Calculated properties

| formula | method | result |
|---|---|---|
| reaction of WCl5F with HF to form WCl4F2 and HCl in the gas phase | ωB97X-D3(BJ) | length of the newly formed W–F bond in the first product 1.84 Å; Mayer bond order between the newly bonded W and F atoms in the first product 1.10; Hirshfeld charge of W in the first product 0.70 e; H–Cl internuclear separation for the new bond in the second-listed product 1.28 Å; Mayer bond order of the new H-Cl bond in the second product 0.99 |
| the gas-phase protolysis WH2F4 + H2 → WH3F3 + HF | ωB97X-D3(BJ) | length of the reacting W–F bond in the first reactant 1.86 Å; MBO of the reacting W–F bond in reactant 1 1.04; first reactant's Hirshfeld charge on tungsten 0.83 e; reacting H–H bond distance in reactant 2 0.76 Å; Mayer bond order of the reacting H–H bond in the second reactant 1.00 |